DFT results

GGA-PBEsol predicts that orthorhombic ordered Ta$_{0.5}$Nb$_{0.5}$P (Pmm2, No. 25) (+0.5% uniaxial strain along [100]) has a length of lattice vector a of 3.302 Å, a b of 3.313 Å, a c of 5.685 Å, a ρ of 8.966 g/cm³, an average distance from each atom to its closest neighbor of 2.519 Å and a min. P–1NN distance of 2.518 Å. GGA-PBEsol gives alpha-cesium lead iodide (at 2 GPa) a length of lattice vector a of 6.072 Å, a ρ of 5.347 g/cm³, an average distance from each atom to its closest neighbor of 3.287 Å, a min. Pb–1NN distance of 3.036 Å, a longest Pb–neighbour distance in the first coordination sphere of 3.036 Å and a volumetric change of -8.817 %. In the lab, CsPbI3 (cubic perovskite, Pm-3m) at ambient pressure shows a = 6.289 Å. LDA predicts that tetragonal ordered Hf$_{0.5}$Zr$_{0.5}$O$_{2}$ (P-4m2, No. 115) (-0.75% biaxial strain in the (001) plane) has a length of lattice vector a of 3.518 Å, a c of 5.112 Å, a ρ of 8.758 g/cm³, an average distance from each atom to its closest neighbor of 2.056 Å, a min. Hf–1NN distance of 2.050 Å and a longest Hf–neighbour distance in the first coordination sphere of 2.299 Å. LDA predicts that tetragonal ordered KGe$_{0.5}$Sn$_{0.5}$Br$_{3}$ (P4/m, No. 83) (at 4 GPa) has a length of lattice vector a of 7.234 Å, a c of 5.412 Å, a ρ of 4.391 g/cm³, an average distance from each atom to its closest neighbor of 2.761 Å and an average of the 6 shortest interatomic distances from the Ge site of 2.647 Å. GGA-PBEsol gives tetragonal LaO$_{4}$RbTi (I4mm, No. 107) a length of lattice vector a of 3.680 Å, a c of 16.76 Å, a ρ of 4.920 g/cm³ and an average distance from each atom to its closest neighbor of 2.175 Å. rev-vdW-DF2 predicts that orthorhombic As$_{2}$B$_{3}$GaN$_{2}$ (Pmm2, No. 25) (at 8 GPa) has a length of lattice vector a of 3.164 Å, a b of 5.660 Å, a c of 5.460 Å, a ρ of 4.755 g/cm³, an average distance from each atom to its closest neighbor of 1.622 Å and a min. Ga–1NN distance of 1.803 Å. GGA-PBE predicts that orthorhombic IrNiSi$_{2}$ (Pmn2$_{1}$, No. 31) has a length of lattice vector a of 3.475 Å, a b of 5.265 Å, a c of 5.919 Å, a ρ of 9.418 g/cm³ and an average distance from each atom to its closest neighbor of 2.369 Å. GGA-PBEsol predicts that Mg2Zn3O5 (Imm2) has a length of lattice vector a of 3.233 Å, a b of 16.09 Å, a c of 4.560 Å, a ρ of 4.548 g/cm³, an average distance from each atom to its closest neighbor of 1.970 Å and a min. O–1NN distance of 1.965 Å. PBE+U predicts that La3CrO6 (Cmc21) has a length of lattice vector a of 9.439 Å, a b of 11.86 Å and a c of 5.788 Å. PBE+U gives rhombohedral Ca$_{3}$O$_{6}$PtV (R-3c, No. 167) a length of lattice vector a of 9.286 Å and a c of 11.20 Å. GGA-PBE gives tetragonal ordered SrHf$_{0.5}$Ti$_{0.5}$O$_{3}$ (P4/mmm, No. 123) (at 15 GPa) a length of lattice vector a of 5.562 Å, a c of 3.964 Å, a ρ of 6.737 g/cm³, an average distance from each atom to its closest neighbor of 2.106 Å, a min. Hf–1NN distance of 1.982 Å and a longest Hf–neighbour distance in the first coordination sphere of 2.024 Å. GGA-PBEsol gives orthorhombic ordered Hf$_{0.75}$Zr$_{0.25}$C (Cmmm, No. 65) (+1.5% uniaxial strain along [100]) a length of lattice vector a of 6.635 Å, a b of 9.220 Å, a c of 3.256 Å, a ρ of 11.25 g/cm³, an average distance from each atom to its closest neighbor of 2.302 Å and a min. Hf–1NN distance of 2.294 Å. LDA gives tetragonal N$_{8}$Si$_{5}$Zr (I-4, No. 82) (-0.75% biaxial strain in the (001) plane) a length of lattice vector a of 6.598 Å, a c of 6.612 Å, a ρ of 3.966 g/cm³, an average distance from each atom to its closest neighbor of 1.745 Å, a min. Si–1NN distance of 1.694 Å and a longest Si–neighbour distance in the first coordination sphere of 1.796 Å. GGA-PBE gives ScInN2 (R-3m) (+3% uniaxial strain along [0001]) a length of lattice vector a of 3.265 Å, a c of 16.22 Å, a ρ of 6.245 g/cm³, an average distance from each atom to its closest neighbor of 2.299 Å, a min. In–1NN distance of 2.364 Å and a longest In–neighbour distance in the first coordination sphere of 2.364 Å. GGA-PBE predicts that hexagonal HfN$_{2}$W (P-6m2, No. 187) (-2.4% biaxial strain in the (0001) plane) has a length of lattice vector a of 2.894 Å, a c of 5.863 Å, a ρ of 15.24 g/cm³, an average distance from each atom to its closest neighbor of 2.177 Å, a min. W–1NN distance of 2.128 Å and a longest W–neighbour distance in the first coordination sphere of 2.128 Å. GGA-PBE gives AlCNb$_{2}$ MAX phase (P6$_{3}$/mmc, No. 194) (-0.75% biaxial strain in the (0001) plane) a length of lattice vector a of 3.093 Å, a c of 14.01 Å, a ρ of 6.433 g/cm³, an average distance from each atom to its closest neighbor of 2.354 Å, a min. Nb–1NN distance of 2.180 Å and a longest Nb–neighbour distance in the first coordination sphere of 2.180 Å. In experiments on unstrained AlCNb2 (MAX phase, P63/mmc), a = 3.1, c = 13.8 Å. In experiments on unstrained AlCNb2 (P63/mmc), the density is 6.5 g/cm³.